{"formula": "gaseous MnCp(CO)(NH3)", "case": "name: ammine(carbonyl)(cyclopentadienyl)manganese", "xc": "PBE0-D3(BJ)//ωB97X-D3(BJ)", "remark": "a ground state's spin is unsure", "quintet-state electronic energy with respect to the triplet state [eV]": 0.09}